Calculated properties

Task: estimate the DFT-PBEsol result for the (110) facet of cubic Fr2KAlCl6 (space group Fm-3m, No. 225) (d_slab = 15.0 Å).
Answer: conduction band minimum below the vacuum level 2.19 eV

Task: estimate the DFT-HSE06 result for P substituting for N in Zr2N2Se (space group P63/mmc) (1 in 16) (remark: doubtful: it includes the strain energy of another functional's geometry).
Answer: substitutional energy 4.01 eV